Calculated properties

ωB97M-V//r²SCAN+rVV10 run on amorphous SiO₂ with 4.1 OH/nm², reaction [C2H3O2]* + Hf(MeCp)2Me2 → Me* + [C2H3O2]Hf(MeCp)2Me (Hf(MeCp)2Me2 = dimethylbis(methylcyclopentadienyl)hafnium) at a full inhibitor layer of acetic acid (bound by AcOH + OH* → C2H3O2* + H2O; 3.4 per nm²), less one molecule per cell,, 1.45 nm² cell (remark: not checked against measurements; from a constrained structure, not a true saddle; one patch of a glass that a learned potential made; the slab has a lower form) finished: apparent barrier (transition state vs. separated reactants) = 0.47 eV, activation barrier from the adsorbed state = 1.36 eV
rev-vdW-DF2//r²SCAN+rVV10 run on a-Si₃N₄ with 4.3 NH₂/nm² and 4.3 NH/nm², reaction N-H* + MoO2Cl2 → N-MoO2Cl* + HCl at a full inhibitor layer of benzoic acid (bound by PhCOOH + NH2* → C7H5O2* + NH3; 4.3 per nm²), 1.16 nm² cell (remark: not checked against measurements; an unconfirmed saddle; its edge-sharing tetrahedra may be unusually reactive; one patch of a glass that a learned potential made; the slab has a lower form) finished: apparent barrier (transition state vs. separated reactants) = 2.12 eV, activation barrier from the adsorbed state = 2.46 eV
r²SCAN+rVV10 run on bare Ru(0001) surface, reaction Hf(NMe2)4 → Hf(NMe2)3* + NMe2* (Hf(NMe2)4 = tetrakis(dimethylamido)hafnium) at a full inhibitor layer of HCOOH (bound by HCOOH → CHO2* + ½ H2; 7.6 per nm²), 1.57 nm² cell (remark: not checked against measurements; from a constrained structure, not a true saddle; the inhibitors move aside, over an unknown barrier) finished: apparent barrier (transition state vs. separated reactants) = 3.98 eV, activation barrier from the adsorbed state = 4.97 eV, transition-state energy difference between the inhibited and uninhibited surfaces (inhibited − uninhibited, each at its best site) = 7.18 eV
HSE06-D3(BJ)//r²SCAN+rVV10 run on amorphous Al₂O₃ with 7.2 OH/nm², reaction O-H* + MoCl5 → O-MoCl4* + HCl at a full inhibitor layer of hexanethiol (bound by HexSH + OH* → C6H13S* + H2O; 4.5 per nm²), 1.11 nm² cell (remark: not checked against measurements; from a constrained structure, not a true saddle; one patch of a glass that a learned potential made; the slab has a lower form) finished: apparent barrier (transition state vs. separated reactants) = 1.58 eV, transition-state energy difference between the inhibited and uninhibited surfaces (inhibited − uninhibited, each at its best site) = 3.02 eV
r²SCAN+rVV10 run on amorphous HfO₂ with 6.7 OH/nm², reaction [C5H13O2Si]* + Hf(NEtMe)4 → NEtMe* + [C5H13O2Si]Hf(NEtMe)3* (Hf(NEtMe)4 = tetrakis(ethylmethylamido)hafnium) at a full inhibitor layer of trimethoxy(propyl)silane (bound by Si(nPr)(OMe)3 + H* → SiC5H13O2* + CH4O; 2.5 per nm²), 1.19 nm² cell (remark: not checked against measurements; from a constrained structure, not a true saddle; one patch of a glass that a learned potential made) finished: apparent barrier (transition state vs. separated reactants) = 1.70 eV, activation barrier from the adsorbed state = 2.45 eV
optB88-vdW//r²SCAN+rVV10 run on bare W(110) surface, reaction [Cl]* + Hf(NMe2)4 → NMe2* + [Cl]Hf(NMe2)3 (Hf(NMe2)4 = tetrakis(dimethylamido)hafnium) at a full inhibitor layer of trichloro(propyl)silane (bound by Si(nPr)Cl3 → SiC3H7* + 3 Cl*; 1.3 per nm²), 1.48 nm² cell (remark: not checked against measurements; from a constrained structure, not a true saddle) finished: apparent barrier (transition state vs. separated reactants) = -0.90 eV, activation barrier from the adsorbed state = 0.55 eV